the 4H polytype of SiC (P6₃mc) with manganese substituted for 6.25% of its silicon atoms (3.0×10²¹ dopants per cm³) (uncharged dopants in a regular array, each on a quasi-cubic site next to 4 carbon atoms, r2SCAN lattice as before doping, 3m symmetry at the dopant, SOC ignored) was studied in DFT (r2SCAN) (remark: not checked against measurements; another form is close in energy, and other methods may prefer it), where its average energy of the majority-spin Mn d-derived valence-band level, referenced to the valence band maximum equals -0.75 eV, its bottom of the majority-spin Mn d level in the valence band (above the valence band edge) equals -1.33 eV, its E_top of the majority-spin Mn d valence-band level, E − E_VBM equals -0.17 eV, its occupancy of the spin-majority Mn-derived d level in the VB equals 100 % and its share on Mn of the majority-spin Mn d level in the valence band equals 35 %.